First-principles data

Calculations on the Cr_{Pb} defect in ordered PbZr0.5Ti0.5O3 [R3m, #160] (substitutional site 3a, coordination number 9 with O ligands, mean bond length at the site 2.77 Å) with DD-RSH-CAM (remark: this charge state isn't settled) yield a distance between Cr and its nearest neighbor O in the -1 charge state of 2.00 angstrom, a Δr(Cr) from the lattice site, q = -1 of 1.28 angstrom, a distance between Cr and its nearest neighbor O in the -2 charge state of 2.08 angstrom, a Δr(Cr) from the lattice site, q = -2 of 0.67 angstrom, a distance between Cr and its nearest neighbor O in the -4 charge state of 1.99 angstrom and a Δr(Cr) from the lattice site, q = -4 of 1.91 angstrom.
Calculations on interstitial Cr in Zn2SnO4 [P4122] with HSE06 (remark: this charge state isn't settled) yield a distance between Cr and its nearest neighbor O in the +4 charge state of 1.72 angstrom and a distance between Cr and its nearest neighbor O in the +3 charge state of 1.89 angstrom.